Ag2MgGeS4 [Pmn21] was studied in r2SCAN, where its dE_g/dP equals 45.7 meV/GPa, its calculated ∂Eg/∂(ln V) equals -2.64 eV, its calculated aV (lowest direct gap) equals -2.64 eV and its bulk modulus (K) equals 57.7 GPa.

Within r2SCAN, alpha-AgVO3 [C2/c] is found to have a dE_g/dP of -39.6 meV/GPa, a calculated ∂Eg/∂(ln V) of 1.41 eV, a calculated aV (lowest direct gap) of 2.27 eV and a bulk modulus (K) of 35.6 GPa.

Within r2SCAN+rVV10, As2Se5 [Fdd2] is found to have a dE_g/dP of -47.7 meV/GPa, a calculated ∂Eg/∂(ln V) of 0.44 eV, a calculated aV (lowest direct gap) of -0.21 eV and a bulk modulus (K) of 9.3 GPa.

NiInF6 [P-1] was studied in r2SCAN+U, where its dE_g/dP equals 13.9 meV/GPa, its calculated ∂Eg/∂(ln V) equals -0.48 eV, its calculated aV (lowest direct gap) equals 0.01 eV, its slope of ln(magnetic moment) vs. ln(volume) equals 0.23 and its bulk modulus (K) equals 34.6 GPa.

Within r2SCAN, ordered Sr0.5Ca0.5O [I41/amd] is found to have a dE_g/dP of -4.2 meV/GPa, a calculated ∂Eg/∂(ln V) of 0.43 eV, a calculated aV (lowest direct gap) of 0.43 eV and a bulk modulus (K) of 104 GPa.

GaVO4 [Pnc2] was studied in r2SCAN, where its dE_g/dP equals 1.8 meV/GPa, its calculated ∂Eg/∂(ln V) equals -0.35 eV, its calculated aV (lowest direct gap) equals -0.63 eV and its bulk modulus (K) equals 198 GPa.

Within r2SCAN+rVV10, CaMg2BiP [P3m1] is found to have a dE_g/dP of -19.3 meV/GPa, a calculated ∂Eg/∂(ln V) of 0.95 eV, a calculated aV (lowest direct gap) of -3.33 eV and a bulk modulus (K) of 49.1 GPa.

Within r2SCAN+rVV10, Ba4Sb2SiS11 [Cmc21] is found to have a dE_g/dP of -27.1 meV/GPa, a calculated ∂Eg/∂(ln V) of 1.02 eV, a calculated aV (lowest direct gap) of 1.14 eV and a bulk modulus (K) of 37.5 GPa.